HSE06 gives tetragonal Al2RhPt2Ru (space group P-4m2, #115) a density of states within about 0.2 eV of the Fermi level of 0.657 states/eV per atom. vdW-DF-C09 gives orthorhombic Bi2In2AuAg (space group F222, #22) a density of states within about 0.2 eV of the Fermi level of 0.395 states/eV per atom. WC gives cubic AlY2Mg (space group Fm-3m, #225) a density of states within about 0.2 eV of the Fermi level of 0.587 states/eV per atom and a mean Fermi velocity of 3.397 10⁵ m/s. HSE06 gives orthorhombic ordered MnFeHf0.5Zr0.5Si2 (space group C222, #21) a density of states within about 0.2 eV of the Fermi level of 0.282 states/eV per atom, a spin polarisation near the Fermi level of -18.59 % and a largest spin moment on one atom of 3.592 μB. r²SCAN predicts that tetragonal Al5Rh3Cu2 (space group P4/mmm, #123) has a density of states within about 0.2 eV of the Fermi level of 0.261 states/eV per atom. PBEsol predicts that V3Mo2 (space group R-3m) (-2.25% uniaxial strain along [0001], other dimensions held) has a density of states within about 0.2 eV of the Fermi level of 0.880 states/eV per atom, an energy relative to the unstrained cell of 6.410 meV/atom and a uniaxial stress, positive in tension of -6.584 GPa. mBEEF gives tetragonal CuNbTiHf (space group P4mm, #99) (cell parameters taken from HfTiNbAu) a density of states within about 0.2 eV of the Fermi level of 1.199 states/eV per atom and a mean Fermi velocity of 3.230 10⁵ m/s. r2SCAN+SOC predicts that cubic GaNi2Mn (space group Fm-3m, #225) has a density of states within about 0.2 eV of the Fermi level of 0.668 states/eV per atom, a largest spin moment on one atom of 3.743 μB and a largest orbital moment on one atom, in size of 0.029 μB. In the lab, GaNi2Mn (Fm-3m) shows an ordered moment of 2.74 μB (L2_1, for Mn, extrapolated to 0 K, polarised neutron scattering).